Computed values

GAM gives Sc2NbVO8 (Amm2) an enthalpy of formation of -2.6 eV per atom.
r²SCAN+rVV10 predicts that ordered PbSnSe₀.₅Te₀.₇₅S₀.₇₅ (No. 12) has an enthalpy of formation of -0.5 eV per atom.
GGA-PBEsol gives the strontium tin phosphide Sr₂SnP₂ (No. 36) an enthalpy of formation of -0.8 eV per atom.
r²SCAN gives the hafnium zirconium aluminum nitride HfZr₂AlN (No. 63) an enthalpy of formation of -1.1 eV per atom.
r²SCAN+rVV10 gives CaRuO3 (Pnma) (remark: doubtful: it includes the strain energy of another functional's geometry) an enthalpy of formation of -2.1 eV per atom.
PET-OMat-S+D3(BJ) (machine-learned potential) gives Al6 N5 P1 (No. 146) an enthalpy of formation of -1.2 eV per atom.
N12 predicts that Sr2Ag2PBi (P3m1) (remark: doubtful: it includes the strain energy of another functional's geometry) has an enthalpy of formation of -0.5 eV per atom.
PET-MAD-S 1.6 (machine-learned potential) predicts that ordered TaSe₁.₇₅S₀.₂₅ (No. 8) (remark: doubtful: it includes the strain energy of another functional's geometry) has an enthalpy of formation of -0.9 eV per atom.
r²SCAN gives As1 H2 Rb4 Sb1 Sn2 (No. 6) an enthalpy of formation of -0.4 eV per atom.
r²SCAN+D3(BJ)+SOC gives the Ru-Ir compound Ru₉Ir₅ (No. 156) an enthalpy of formation of 0.0 eV per atom.
GGA-PBEsol predicts that Ga2 S1 Se1 Te1 (No. 9) has an enthalpy of formation of -0.5 eV per atom.
MACE-MPA-0+D3(BJ) (machine-learned potential) gives the lutetium iridium oxide Lu₆IrO₁₂ (No. 148) an enthalpy of formation of -3.3 eV per atom.
GGA-PBEsol gives Cs1 K1 S1 Sr2 Te2 (No. 8) an enthalpy of formation of -1.4 eV per atom.
PET-OMat-S (machine-learned potential) predicts that the Ti-Co-Cu compound Ti₆CoCu (No. 139) has an enthalpy of formation of -0.1 eV per atom.
r²SCAN gives the scandium vanadium oxide ScV₃O₆ (No. 146) an enthalpy of formation of -3.0 eV per atom.
GGA-PBEsol predicts that the La-Rh-Bi compound La₂Rh₂Bi (No. 127) has an enthalpy of formation of -0.7 eV per atom.
HSE06+D3(BJ) predicts that a 2D sheet of palladium tin selenide Pd₅SnSe₂ (No. 139) (1 layer) (remark: doubtful: it includes the strain energy of another functional's geometry) has an enthalpy of formation of -0.4 eV per atom.
r²SCAN gives Hf1 O8 Si1 Ti2 (No. 44) an enthalpy of formation of -3.2 eV per atom.
PET-OMat-S (machine-learned potential) predicts that L10 TaIr has an enthalpy of formation of -0.6 eV per atom.
r²SCAN predicts that Br1 Cl4 Cs2 I1 Ir1 (No. 107) has an enthalpy of formation of -1.4 eV per atom.
GGA-PBEsol predicts that the Ag-Cu compound AgCu₇ (No. 123) has an enthalpy of formation of 0.0 eV per atom.
DFT-LDA predicts that the zirconium selenide ZrSe₅ (No. 63) has an enthalpy of formation of -0.7 eV per atom.
HSE predicts that the Ta-Pd compound TaPd₂ (No. 71) (remark: doubtful: it includes the strain energy of another functional's geometry) has an enthalpy of formation of -0.6 eV per atom.
r²SCAN predicts that C1 N2 Nb1 W2 (No. 38) has an enthalpy of formation of -0.7 eV per atom.